DFT results

interstitial H in amorphous In-Ga oxide (In:Ga = 1:1), charge -1, with H bonded to Ga at 1.74 Å, In at 1.91 Å, and 2.36 Å from the nearest O by DFT-r2SCAN (remark: a learned potential made the glass; this method's wavenumbers just missed their lab check) -> highest-frequency H vibrational mode (harmonic) 1377 cm-1, Bader charge of the hydrogen atom -0.43 e
hydrogen-occupied oxygen vacancy (one H) in a-In-Ga-Zn-O, metal atomic ratio In:Ga:Zn = 10:1:1, charge state +1, H bonded to two In atoms (1.94 and 1.96 Å), closest O 2.55 Å away from H by DFT-r2SCAN (remark: a learned potential made the glass; this method's wavenumbers just missed their lab check) -> highest-frequency H vibrational mode (harmonic) 1306 cm-1, Bader charge of the hydrogen atom -0.45 e
hydrogen interstitial defect in amorphous In-Ga-Zn oxide of metal composition In:Ga:Zn = 4:1:1, In-bound H in charge state -1, bond length 1.77 Å, min. H···O separation 2.56 Å by DFT-r2SCAN (remark: a learned potential made the glass; this method's wavenumbers just missed their lab check) -> highest-frequency H vibrational mode (harmonic) 1545 cm-1, Bader charge of the hydrogen atom -0.39 e
hydrogen-occupied oxygen vacancy (one H) in a-In-Ga-Zn-O, metal atomic ratio In:Ga:Zn = 2:1:2, q = +1, d(H–Ga) = 1.57 Å, d(H–Zn) = 2.03 Å, d_min(H···O) = 2.37 Å by DFT-r2SCAN (remark: a learned potential made the glass; this method's wavenumbers just missed their lab check) -> highest-frequency H vibrational mode (harmonic) 1910 cm-1, Bader charge of the hydrogen atom -0.43 e